First-principles data

Within rigid-ion Morse (force field), Cu2O (space group Pn-3m) (-0.75% uniaxial strain along [001]) is found to have a strain energy E$_s$ of -0.028 meV atom⁻¹ and an applied uniaxial stress (σ > 0 for tension) of 0.090 GPa.
orthorhombic Y$_2$Zr$_3$Al$_3$ (space group Amm2) ((010)-plane biaxial strain: -2%) was studied in MACE-MPA-0 (machine-learned potential) (remark: doubtful: it relaxed to a cell whose proportions differ from the given one's by over 8%), where its strain energy E$_s$ equals 1.886 meV atom⁻¹ and its mean in-plane stress σ$_∥$ (positive = tensile) equals -0.670 GPa.